First-principles data

interstitial H in loosely packed, low-density amorphous InGaZnO4 (5.24 g/cm³), q = +1, H attached to an O that binds Zn at 2.20 Å, In at 2.21 Å and In at 2.26 Å, with the second-nearest O 2.36 Å from H by r2SCAN (remark: a learned potential made the glass; this method's wavenumbers just missed their lab check) → harmonic O-H stretch wavenumber 3598 cm-1, O-H bond length 0.975 Å, Bader charge of H 0.60 e